Mn diffusion along the Σ19 (331)[1-10] symmetric tilt grain boundary in fcc Cu | r²SCAN (remark: this method missed its lab check) | energy of the substitutional Mn above the most stable state of Mn there 0.00 eV | energy of the pair of substitutional Mn and a vacancy on Cu sites above the most stable state of Mn there 0.40 eV | energy of the Mn interstitial or interstitialcy above the most stable state of Mn there 0.71 eV
manganese diffusion in the Rh lattice | r²SCAN (remark: this method missed its lab check) | energy of the substitutional Mn above the most stable state of Mn there 0.00 eV | energy of the pair of substitutional Mn and a vacancy on Rh sites above the most stable state of Mn there 1.77 eV